We ran SCAN on tetragonal Rh2ZnGe in P4/mmm and found that its E_f is -0.5 eV atom⁻¹.
We ran RPA@r²SCAN on Y2CN2O2 in P-3m1 and found that its E_f is -2.4 eV atom⁻¹.
When cubic Na2BiIO6 in Fm-3m is calculated with r2SCAN (remark: doubtful: two programs disagree under PBEsol), the E_f is -1.1 eV atom⁻¹.
We ran HSE06 on cubic TiCuRhGa in F-43m and found that its E_f is -0.6 eV atom⁻¹.